Relaxed structures from a DFT study of these cases:
- C on O's site with added H near the interface of amorphous Al2O3 on amorphous InGa3Zn2O8
- C on O's site near the interface of amorphous Al2O3 on amorphous InGa3Zn2O8

They can include metastable forms and reference structures, such as a clean host or a free molecule. Learned potentials proposed many of the starting structures, and made any amorphous part.

A periodic cell (Al52CGa30In10O157Zn20, charge +2), relaxed in r2SCAN:
270
Lattice="11 0 0 0 11 0 0 0 25.3497" pbc="T T T"
Ga 8.406 3.701 0.093
O 7.871 9.38 0.153
O 0.271 9.878 0.239
In 2.599 3.938 0.395
Zn 7.504 0.309 0.736
Zn 3.616 0.697 0.705
Ga 9.572 9.108 0.849
Ga 5.658 5.223 1.032
O 6.354 6.99 1.004
O 8.927 5.263 1.106
O 3.783 5.527 1.114
Ga 3.196 7.297 1.132
O 5.804 3.231 1.234
In 10.879 6.135 1.158
O 1.382 7.697 1.278
O 9.159 2.641 1.453
Zn 0.119 2.81 1.617
O 0.421 0.898 1.725
O 2.937 2.332 1.701
O 3.275 10.126 1.784
Zn 1.4 9.872 1.887
O 8.942 10.505 2.119
O 9.759 7.762 2.22
O 6.343 0.477 2.32
O 0.713 4.497 2.35
Zn 8.064 6.555 2.36
Ga 6.093 2.232 2.709
O 3.923 7.779 2.796
Zn 8.937 3.838 2.864
O 5.907 5.449 2.992
Ga 10.238 0.378 3.084
Ga 2.76 2.019 3.481
Ga 5.585 7.252 3.486
O 7.256 7.943 3.474
Ga 3.78 9.876 3.517
In 7.226 9.983 3.517
O 0.295 9.813 3.573
O 4.606 2.55 3.896
O 7.429 2.785 3.893
Ga 10.55 8.082 3.858
Zn 4.574 4.601 3.999
O 8.95 5.364 3.952
Ga 1.14 4.794 4.107
O 0.837 6.752 4.116
O 2.779 0.364 4.179
O 10.032 1.818 4.237
Zn 2.765 7.133 4.429
O 5.343 9.713 4.453
O 1.662 2.943 4.616
O 2.931 5.191 4.763
O 8.595 10.742 4.912
Ga 8.289 1.584 5.086
O 2.865 8.94 5.071
Zn 1.475 10.33 5.118
O 4.904 7.151 5.267
In 7.82 4.61 5.44
Ga 5.272 2.446 5.644
O 9.932 8.064 5.59
O 5.787 4.232 5.693
Zn 10.795 2.752 5.796
O 6.57 1.214 5.947
O 0.367 4.682 5.884
Ga 4.51 8.852 6.059
Zn 10.99 6.537 6.155
O 8.748 2.902 6.422
In 2.35 3.97 6.623
Zn 5.078 5.857 6.674
In 9.099 9.676 6.692
O 0.481 10.314 6.725
O 3.88 2.46 6.819
O 7.912 6.151 7.009
O 4.474 10.48 7.04
O 7.088 9.313 7.223
Ga 6.263 10.911 7.262
O 0.902 2.479 7.473
C 6.804 6.43 7.505
O 1.309 7.088 7.457
Zn 1.448 0.607 7.788
O 3.671 5.127 7.837
Ga 0.776 8.767 7.818
O 4.207 8.087 7.884
O 8.878 0.393 8.053
In 7.991 2.343 8.429
Ga 4.36 1.886 8.498
O 10.025 8.858 8.489
O 6.104 1.249 8.611
Zn 2.87 6.803 8.712
Ga 3.822 9.807 8.755
O 3.08 0.706 8.934
O 1.965 9.509 8.947
O 7.012 4.191 8.992
In 6.261 7.98 8.991
Ga 5.237 4.739 9.109
Ga 0.285 2.778 9.238
O 9.554 3.298 9.542
O 0.184 0.919 9.739
O 5.452 9.774 9.739
O 4.432 3.198 9.779
O 1.595 3.937 9.829
Ga 9.529 10.961 9.763
Zn 8.567 5.092 9.923
O 4.933 6.306 9.993
Ga 9.556 7.891 9.993
O 10.256 6.211 10.136
O 7.877 7.177 10.161
Zn 1.819 0.039 10.393
Zn 6.287 0.333 10.571
O 8.163 1.049 10.552
O 2.284 6.926 10.695
Ga 2.989 3.296 10.917
O 9.761 9.508 11.001
In 0.803 5.412 11.205
O 2.992 9.824 11.29
O 2.384 1.692 11.543
In 9.174 2.529 11.722
Ga 4.249 6.459 11.736
Ga 2.155 8.371 11.946
O 5.266 1.105 12.035
O 10.95 3.563 12.049
O 8.193 4.547 12.029
O 3.457 4.691 12.048
Zn 7.665 6.438 12.005
O 5.9 7.104 12.403
Zn 3.682 0.157 12.524
O 10.268 1 12.833
Ga 1.05 1.454 12.845
Ga 9.804 9.186 12.881
O 8.397 7.974 13.043
O 0.557 8.337 12.959
O 3.386 7.521 13.05
O 0.681 5.661 13.287
Ga 6.158 1.901 13.397
O 1.969 10.975 13.505
O 8.015 2.154 13.572
O 5.999 3.733 13.588
Ga 6.618 8.395 13.567
Al 0.155 4.072 13.834
Al 7.828 4.129 13.77
Zn 4.129 4.193 13.764
O 6.481 10.184 13.788
O 1.355 2.769 14.019
Al 0.713 7.087 14.27
O 9.518 4.04 14.546
O 9.719 10.051 14.498
Ga 9.438 0.951 14.626
O 7.496 5.661 14.724
Al 3.726 7.537 14.871
O 4.209 5.75 15.011
O 5.505 1.447 15.12
O 5.778 7.673 15.12
O 3.427 9.337 15.124
Al 2.051 10.476 15.171
O 2.077 6.848 15.309
O 10.338 7.303 15.308
Al 6.445 10.931 15.358
O 3.299 3.474 15.497
Al 5.889 5.84 15.613
Al 8.774 6.532 15.707
Al 1.506 2.531 15.806
O 0.822 4.313 15.819
O 8.054 0.435 15.915
O 10.558 1.93 15.869
Al 2.526 5.165 15.852
O 2.334 0.976 16.037
Al 9.995 9.002 15.989
O 0.732 9.65 16.049
O 8.307 8.25 16.11
Al 4.798 2.76 16.179
Al 9.858 3.603 16.36
O 5.861 4.171 16.451
O 5.782 9.847 16.554
Al 6.649 8.257 16.751
Al 4.123 9.375 16.77
O 9.044 5.214 16.898
O 8.16 2.907 16.953
O 4.098 7.658 17.022
O 6.756 6.403 17.164
Al 7.379 4.455 17.35
Al 8.052 1.254 17.493
O 2.652 5.313 17.598
O 4.381 1.986 17.667
O 2.969 10.221 17.666
O 1.63 2.594 17.755
Al 1.219 9.632 17.781
Al 2.762 1.048 17.912
O 10.275 9.131 18.101
O 10.409 3.49 18.181
Al 2.944 6.98 18.166
O 6.624 0.657 18.343
O 1.491 7.972 18.26
Al 1.308 4.346 18.369
O 9.454 0.834 18.487
Al 0.015 1.824 18.539
O 6.954 8.565 18.476
O 1 0.232 18.574
O 0.233 5.734 18.62
Al 7.354 6.858 18.934
Al 9.568 5.061 18.955
Al 10.854 7.444 18.979
O 7.604 4.796 19.077
O 9.1 6.87 19.097
Al 5.212 1.591 19.208
Al 9.549 10.261 19.348
Al 6.481 10.095 19.378
O 3.481 0.959 19.677
O 4.847 9.356 19.693
O 3.564 6.812 19.791
O 6.022 2.941 20.139
O 2.053 4.236 20.064
O 6.072 6.466 20.105
O 0.594 1.904 20.244
O 8.053 10.09 20.247
Al 1.126 0.15 20.467
Al 6.258 4.723 20.52
O 5.787 0.48 20.624
O 2.256 9.738 20.626
O 9.898 4.661 20.669
O 0.296 7.487 20.699
Al 5.015 7.843 20.683
O 10.573 10.323 20.749
Al 3.926 10.514 20.694
Al 3.064 5.508 20.844
Al 1.476 3.007 21.227
Al 6.641 1.828 21.47
O 4.5 4.667 21.479
Al 0.178 5.784 21.527
Al 1.853 8.131 21.547
O 6.336 8.566 21.709
O 8.326 2.297 21.936
O 1.913 6.241 21.942
Al 7.713 9.547 21.908
O 7.289 4.865 22.025
O 3.713 8.105 21.97
Al 8.962 4.16 22.106
O 2.838 2.399 22.237
O 1.133 0.397 22.275
O 0.617 3.983 22.367
O 4.059 10.882 22.531
Al 10.749 10.16 22.56
Al 4.244 3.374 22.664
O 9.234 9.036 22.679
O 9.937 5.964 22.778
O 7.204 0.044 22.895
O 5.723 2.436 22.856
O 0.937 8.819 23.043
Al 2.616 0.783 23.052
Al 8.535 1.307 23.428
Al 6.691 5.716 23.474
Al 9.386 7.44 23.467
Al 4.276 7.889 23.596
Al 5.498 10.739 23.608
O 10.053 0.455 23.844
O 9.399 3.659 23.849
O 5.17 6.433 23.79
O 7.735 7.071 23.949
Al 0.152 3.94 24.02
O 5.442 9.092 24.304
O 4.127 3.46 24.425
O 2.2 0.5 24.709
O 2.924 7.993 24.747
O 7.604 1.893 24.848
Al 5.793 2.614 24.763
O 6.74 4.452 24.771
Al 1.103 8.382 24.788
O 5.232 0.855 24.97
O 0.643 2.565 25.027
O 1.002 5.135 25.006
O 10.346 7.667 24.951
Al 6.744 8.091 25.032
Al 0.466 0.73 25.153

A periodic cell (Al52CGa30In10O157Zn20, charge +6), relaxed in r2SCAN:
270
Lattice="11 0 0 0 11 0 0 0 25.3497" pbc="T T T"
Ga 8.462 3.8 0.102
In 2.453 3.919 0.224
O 0.352 10.098 0.232
O 7.794 9.307 0.265
Zn 7.395 0.296 0.68
Ga 9.599 9.272 0.745
O 9.121 5.444 0.815
Zn 3.646 1.076 0.882
Ga 5.612 5.075 1.023
Ga 3.206 7.306 1.034
In 0.018 6.336 1.116
O 6.417 6.876 1.116
O 3.689 5.517 1.18
O 5.719 3.132 1.278
O 1.504 7.989 1.338
O 9.021 2.853 1.557
Zn 10.962 3.085 1.679
O 0.402 1.161 1.753
Zn 1.377 10.144 1.876
O 2.976 2.782 1.981
Zn 8.249 6.645 2.008
O 9.009 10.636 2.025
O 9.804 7.944 2.135
O 6.311 0.442 2.275
O 0.595 4.736 2.429
O 4.284 8.102 2.382
O 3.05 10.957 2.507
Ga 5.986 2.179 2.82
Zn 3.731 4.445 3.049
O 5.602 5.245 2.981
Ga 10.149 0.645 3.075
Ga 5.69 7.074 3.086
Zn 8.641 3.752 3.18
In 7.368 10.001 3.344
O 7.376 7.863 3.413
Ga 4.005 9.639 3.386
Ga 2.699 1.775 3.608
O 0.335 10.064 3.602
Ga 10.561 8.369 3.733
O 9.067 5.518 3.892
O 4.536 2.162 4.002
O 7.2 2.826 4.004
Ga 10.978 5.285 4.038
O 0.732 7.002 4.024
O 9.835 2.152 4.08
O 5.518 9.874 4.377
O 1.551 2.823 4.589
O 8.665 10.922 4.73
O 3.239 5.314 4.761
O 3.202 8.784 4.924
Zn 2.356 7.05 5.038
Zn 1.708 10.078 5.006
O 2.886 0.597 5.195
Ga 8.106 1.74 5.178
In 7.903 6.766 5.244
O 5.703 7.101 5.215
O 9.603 8.164 5.303
Ga 4.72 1.232 5.637
Zn 10.773 2.783 5.711
O 0.272 4.834 5.8
Zn 4.763 5.566 5.948
Ga 5.118 8.849 5.927
O 6.553 1.099 6.078
In 2.313 3.967 6.195
In 9.155 9.844 6.44
Zn 10.641 6.571 6.543
O 0.564 10.514 6.536
O 9.029 2.506 6.584
O 6.312 4.535 6.66
O 3.975 2.57 6.796
O 1.319 7.455 6.889
O 6.982 9.076 6.885
O 4.69 10.596 6.862
Zn 1.995 0.984 6.954
O 8.809 6.304 7.064
O 1.065 2.626 7.384
O 3.29 5.389 7.494
Ga 6.501 10.89 7.543
O 4.466 8.167 7.646
Ga 0.861 9.091 7.635
C 6.503 4.811 7.864
O 8.448 0.061 8.007
Zn 2.787 7.246 8.283
O 10.108 8.999 8.252
In 8.156 2.236 8.417
O 5.805 5.774 8.444
Ga 4.38 2.09 8.512
Zn 9.178 5.149 8.507
Ga 3.935 9.94 8.491
O 7.32 4.209 8.635
O 3.136 0.706 8.741
O 6.119 1.478 8.726
In 6.311 7.982 8.68
O 2.227 9.205 8.824
Ga 0.395 2.697 9.093
Ga 4.11 5.141 9.124
O 9.717 3.442 9.328
O 5.677 9.946 9.336
O 0.148 0.834 9.462
Ga 9.617 10.736 9.512
O 10.423 6.266 9.645
O 4.095 3.434 9.736
Ga 9.559 7.857 9.662
O 7.821 7.315 9.815
Zn 1.806 0.074 10.123
O 3.724 6.641 10.065
O 1.304 3.909 10.17
O 8.289 0.94 10.324
Zn 6.347 0.445 10.474
O 9.758 9.342 10.735
Ga 2.788 3.45 11.16
In 10.501 4.883 11.192
O 2.912 9.982 11.255
O 2.478 1.688 11.677
Zn 7.633 6.801 11.743
In 9.264 1.653 11.929
Ga 4.154 6.605 11.906
O 5.504 1.242 11.974
O 3.646 4.755 12.14
O 8.538 5.143 12.109
O 10.701 0.164 12.246
Zn 3.921 0.296 12.217
O 10.604 3.069 12.203
O 5.814 7.387 12.227
Ga 2.102 9.072 12.608
Ga 9.859 9.396 12.678
O 8.264 8.391 12.823
Ga 1.175 1.062 12.886
O 0.445 8.269 12.914
O 0.411 5.304 13.091
O 3.122 7.623 13.05
Ga 6.346 1.763 13.532
O 6.41 3.62 13.471
O 8.174 1.36 13.626
Ga 6.559 8.6 13.575
Al 7.959 4.502 13.669
O 2.061 10.623 13.698
Zn 4.545 4.261 13.779
Al 10.966 3.75 13.881
O 6.119 10.354 13.936
Al 0.601 6.789 13.969
O 1.024 2.32 14.134
O 9.76 10.073 14.475
O 9.318 3.754 14.578
O 4.606 6.004 14.593
O 7.586 5.82 14.769
Al 3.504 7.347 14.886
Ga 9.184 0.718 15.068
O 1.965 6.44 15.066
O 10.317 7.142 15.106
O 5.484 1.602 15.223
O 3.4 9.1 15.238
O 6.164 7.893 15.252
O 3.365 3.641 15.351
Al 2.13 10.307 15.494
Al 6.15 10.978 15.575
O 0.584 4.043 15.729
Al 5.997 6.085 15.653
Al 10.135 8.854 15.696
Al 1.151 2.239 15.93
Al 2.178 4.877 15.864
Al 8.801 6.541 15.875
O 2.296 0.933 16.094
O 10.353 1.746 16.135
O 7.817 0.255 16.211
O 0.675 9.532 16.209
Al 4.726 2.913 16.261
O 8.605 8.286 16.348
Al 9.699 3.51 16.45
O 5.817 4.34 16.468
Al 6.908 8.45 16.831
O 5.648 9.822 16.783
O 9.047 5.139 16.932
O 3.948 7.338 16.919
Al 4.085 9.087 16.913
O 8.041 2.85 17.071
O 6.906 6.501 17.221
Al 7.334 4.468 17.404
O 2.324 5.17 17.574
O 2.845 10.078 17.58
Al 7.933 1.229 17.715
O 4.277 2.056 17.717
O 1.498 2.515 17.784
Al 2.683 0.983 17.967
Al 1.083 9.514 18.001
Al 2.832 6.766 18.172
O 10.355 3.487 18.306
O 1.411 7.787 18.315
O 6.49 0.669 18.509
Al 1.247 4.191 18.634
O 7.049 8.632 18.586
O 10.365 9.11 18.589
O 0.981 0.21 18.657
O 9.36 0.814 18.668
Al 10.927 1.763 18.66
Al 7.379 6.893 18.985
O 7.557 4.723 19.141
O 9.119 6.755 19.118
Al 9.502 4.958 19.18
Al 10.808 7.427 19.217
Al 5.077 1.596 19.279
O 0.293 5.585 19.315
Al 6.418 10.097 19.507
Al 9.489 10.262 19.593
O 3.412 0.868 19.69
O 3.642 6.664 19.707
O 4.797 9.294 19.712
O 2.286 4.038 20.113
O 5.905 2.912 20.239
O 6.125 6.475 20.159
O 0.604 1.94 20.315
O 7.961 10.115 20.435
Al 1.109 0.179 20.579
Al 6.217 4.715 20.565
O 5.634 0.421 20.743
Al 4.99 7.785 20.694
O 2.185 9.714 20.669
Al 3.88 10.445 20.775
O 9.675 4.622 20.908
Al 3.095 5.461 20.851
O 0.118 7.597 20.931
O 10.506 10.514 20.957
Al 1.556 2.955 21.341
Al 6.515 1.753 21.528
Al 0.166 5.748 21.466
O 4.543 4.753 21.608
Al 1.771 8.133 21.626
O 1.902 6.268 21.807
O 6.25 8.522 21.837
O 8.222 2.138 21.946
O 3.688 8.052 21.956
Al 8.732 3.864 22.125
O 7.197 4.787 22.104
Al 7.652 9.492 22.064
O 2.932 2.393 22.329
O 1.179 0.479 22.401
O 0.714 4.043 22.354
Al 4.289 3.418 22.733
Al 10.742 10.252 22.695
O 3.995 10.8 22.654
O 9.225 9.074 22.802
O 5.708 2.403 22.948
O 7.136 10.986 23.037
O 10.313 6.006 23.053
O 0.976 8.942 23.1
Al 2.659 0.832 23.185
Al 8.461 1.237 23.489
Al 6.738 5.72 23.531
Al 9.508 7.46 23.522
Al 4.331 7.973 23.566
Al 5.439 10.747 23.719
O 9.336 3.703 23.798
O 10.035 0.545 23.931
Al 0.018 4.431 23.898
O 5.332 6.614 24.028
O 7.84 7.04 23.976
O 5.421 9.132 24.426
O 4.174 3.571 24.49
O 2.948 8.042 24.698
Al 5.821 2.604 24.825
O 6.732 4.455 24.849
Al 1.172 8.567 24.816
O 2.238 0.838 24.887
O 7.593 1.902 24.886
O 1.12 5.39 24.972
O 10.435 7.87 24.987
Al 6.687 7.989 25.019
O 5.165 0.886 25.057
O 0.54 2.888 25.055
Al 0.438 1.013 25.192

A periodic cell (Al52CGa30In10O157Zn20, charge +6), relaxed in r2SCAN:
270
Lattice="11 0 0 0 11 0 0 0 25.3497" pbc="T T T"
Ga 8.421 3.763 0.128
In 2.531 3.896 0.336
O 7.807 9.329 0.309
O 0.331 10.024 0.265
Zn 7.238 0.249 0.58
Zn 3.68 0.77 0.722
O 9.052 5.423 0.791
Ga 9.602 9.226 0.844
Ga 5.599 5.08 1.044
O 3.757 5.499 1.12
In 10.961 6.251 1.077
Ga 3.197 7.25 1.06
O 6.349 6.938 1.15
O 5.77 3.149 1.262
O 1.455 7.821 1.316
O 8.964 2.849 1.645
Zn 10.889 2.952 1.583
O 3.014 2.372 1.701
O 0.42 1.074 1.796
Zn 1.379 9.998 1.909
O 3.23 10.342 1.949
Zn 8.262 6.52 2.177
O 9.834 7.854 2.191
O 9.069 10.574 2.17
O 6.31 0.452 2.28
O 0.616 4.597 2.272
O 4.035 7.808 2.729
Ga 6.074 2.193 2.769
O 5.86 5.285 3.015
Ga 5.727 7.126 3.109
Ga 10.242 0.583 3.173
Zn 8.733 3.767 3.298
Ga 3.979 9.729 3.435
In 7.391 10.017 3.351
Ga 2.811 2.121 3.454
O 7.372 7.923 3.459
O 0.387 9.918 3.662
Ga 10.637 8.171 3.799
O 8.883 5.554 3.888
O 7.252 2.767 4.04
Ga 0.72 4.873 4.028
O 4.636 2.492 4.074
O 0.88 6.79 4.071
Zn 4.67 4.428 4.16
O 9.952 2.047 4.282
Zn 2.746 7.124 4.322
O 1.824 3.296 4.449
O 5.522 9.949 4.394
O 3.08 0.552 4.492
O 8.514 10.889 4.927
O 3.198 8.869 5.003
Zn 1.747 10.211 5.045
O 3.396 5.426 5.193
O 5.636 7.154 5.225
Ga 7.972 1.66 5.295
In 7.831 6.679 5.299
O 9.608 8.132 5.349
Ga 4.575 1.155 5.583
O 0.239 4.734 5.814
Ga 5.09 8.895 5.93
Zn 10.469 2.907 5.98
O 6.344 1.151 6.214
In 2.235 4.037 6.44
Zn 10.605 6.504 6.404
Zn 4.347 6.335 6.623
In 8.828 9.67 6.562
O 0.73 10.685 6.597
O 8.711 2.622 6.694
O 3.516 2.257 6.815
O 4.5 10.545 6.873
O 6.809 9.07 7.022
O 8.841 6.208 7.073
O 1.053 7.488 7.1
Zn 1.864 1.049 7.319
O 0.831 2.709 7.548
O 6.169 5.947 7.59
Ga 0.696 9.176 7.615
O 4.31 8.053 7.674
Ga 6.302 10.857 7.674
O 5.169 4.03 7.918
O 2.844 5.457 7.943
O 8.251 0.094 8.128
C 6.21 4.769 8.074
O 9.956 9.172 8.357
In 7.867 2.232 8.515
Ga 3.764 9.836 8.51
Ga 4.227 2.068 8.575
Zn 8.951 5.292 8.736
Zn 2.136 7.173 8.699
O 7.194 4.334 8.754
O 3.071 0.617 8.852
O 5.918 1.414 8.873
In 6.042 7.807 8.927
O 2.026 9.252 8.876
Ga 0.143 2.676 9.257
Ga 3.931 4.916 9.285
O 5.512 9.859 9.382
O 9.432 3.309 9.561
O 0.003 0.832 9.652
Ga 9.419 7.994 9.72
Ga 9.394 10.876 9.694
O 10.25 6.37 9.756
O 3.653 3.243 9.876
O 7.759 7.244 9.883
O 4.787 6.303 10.053
Zn 1.741 10.972 10.2
O 8.068 1.011 10.525
O 0.99 3.795 10.482
Zn 6.122 0.345 10.625
O 2.041 6.945 10.654
O 9.688 9.441 10.905
In 0.507 5.682 11.188
O 2.912 9.803 11.245
Ga 2.517 3.245 11.431
O 2.257 1.436 11.507
In 8.966 2.529 11.654
Zn 7.782 6.288 11.71
Ga 4.404 6.367 11.889
Ga 2.185 8.329 11.934
O 5.18 1.022 12.131
O 8.392 4.482 12.146
O 3.452 4.71 12.134
O 6.072 6.916 12.381
Zn 3.566 0.074 12.533
O 10.213 1.22 12.739
Ga 9.789 9.049 12.75
Ga 1.01 1.298 12.893
O 8.467 7.792 12.893
O 0.548 8.225 12.889
O 3.491 7.535 12.998
O 0.271 5.591 13.204
O 1.31 3.071 13.275
Ga 6.122 1.833 13.449
O 6.038 3.677 13.549
O 7.975 2.054 13.59
Ga 6.74 8.227 13.572
O 1.88 10.905 13.63
Zn 4.197 4.119 13.793
Al 7.834 4.107 13.828
O 6.586 10.03 13.777
Al 0.148 4.096 14.1
Al 0.617 7.004 14.218
O 9.745 10.042 14.291
Ga 9.367 0.93 14.54
O 9.486 3.918 14.611
O 7.497 5.615 14.762
Al 3.731 7.499 14.859
O 4.227 5.691 15.007
O 2.059 6.717 15.125
O 5.782 7.606 15.099
O 3.367 9.273 15.135
O 5.532 1.351 15.16
O 10.29 7.247 15.301
Al 1.996 10.406 15.305
Al 6.482 10.812 15.333
O 3.295 3.349 15.448
Al 5.897 5.795 15.644
O 10.644 1.934 15.702
O 0.955 4.23 15.68
Al 2.608 5.113 15.81
Al 8.727 6.475 15.814
Al 9.933 8.994 15.797
O 8.114 0.302 15.914
Al 1.516 2.497 15.984
O 2.299 0.951 16.078
O 8.285 8.256 16.06
O 0.599 9.636 16.118
Al 4.796 2.658 16.218
Al 9.691 3.424 16.43
O 5.821 4.118 16.474
O 5.755 9.785 16.54
Al 6.639 8.222 16.764
Al 4.096 9.319 16.778
O 8.045 2.759 16.919
O 9.012 5.083 16.907
O 4.083 7.587 16.97
O 6.809 6.368 17.158
Al 7.34 4.347 17.399
Al 8.023 1.112 17.522
O 2.689 5.271 17.556
O 2.879 10.139 17.623
O 4.334 1.916 17.705
O 1.598 2.609 17.819
Al 1.113 9.546 17.879
Al 2.724 0.956 17.988
O 10.241 3.338 18.192
Al 2.979 6.932 18.179
O 1.49 7.855 18.246
O 10.338 9.053 18.344
O 6.585 0.571 18.363
O 9.438 0.739 18.511
Al 1.492 4.325 18.502
O 6.972 8.516 18.482
O 1.002 0.225 18.617
Al 10.959 1.777 18.664
O 0.275 5.571 18.73
Al 7.382 6.811 18.95
Al 9.574 4.94 19.012
O 9.127 6.747 19.034
Al 10.866 7.348 19.035
O 7.586 4.694 19.109
Al 5.18 1.524 19.251
Al 6.475 10.029 19.42
Al 9.549 10.2 19.458
O 3.451 0.87 19.712
O 4.835 9.289 19.686
O 3.634 6.739 19.778
O 2.225 4.166 20.125
O 6.127 6.43 20.139
O 5.972 2.878 20.191
O 0.618 1.916 20.305
O 8.035 10.024 20.3
Al 1.145 0.139 20.529
O 5.755 0.401 20.649
Al 6.254 4.675 20.561
O 2.227 9.677 20.633
Al 5.044 7.794 20.694
Al 3.912 10.421 20.732
O 9.839 4.671 20.778
O 0.25 7.431 20.762
O 10.559 10.392 20.845
Al 3.134 5.507 20.913
Al 1.546 2.979 21.295
Al 6.615 1.728 21.501
O 4.573 4.706 21.587
Al 0.205 5.744 21.601
Al 1.83 8.106 21.591
O 6.321 8.548 21.764
O 8.314 2.203 21.881
O 1.948 6.246 21.942
O 3.736 8.065 21.969
Al 7.724 9.509 21.972
Al 8.863 3.949 22.063
O 7.288 4.819 22.07
O 1.184 0.406 22.32
O 2.916 2.379 22.261
O 0.689 4.002 22.371
Al 10.76 10.198 22.628
O 4.052 10.825 22.569
Al 4.297 3.361 22.706
O 9.255 9.025 22.737
O 7.219 0.041 22.916
O 5.751 2.389 22.895
Al 2.658 0.796 23.092
O 10.213 5.942 23.062
O 0.967 8.86 23.066
Al 8.576 1.356 23.465
Al 6.742 5.712 23.515
Al 9.473 7.438 23.544
Al 4.325 7.95 23.598
Al 5.518 10.727 23.594
O 9.349 3.59 23.796
O 10.082 0.5 23.878
Al 0.054 4.234 23.966
O 5.314 6.576 23.98
O 7.813 7.048 23.997
O 5.476 9.126 24.357
O 4.168 3.463 24.461
O 2.964 8.062 24.742
O 2.228 0.674 24.764
Al 5.831 2.6 24.791
O 6.72 4.452 24.826
Al 1.157 8.513 24.813
O 7.63 1.909 24.874
O 5.298 0.817 24.992
O 0.558 2.754 25.046
O 1.114 5.268 24.97
O 10.404 7.837 24.994
Al 6.707 8.003 25.049
Al 0.482 0.891 25.181
